DFT results

## SrBiO3 in R3, No. 146
PBEsol+D3(BJ) results
E_form: -1.98 eV atom⁻¹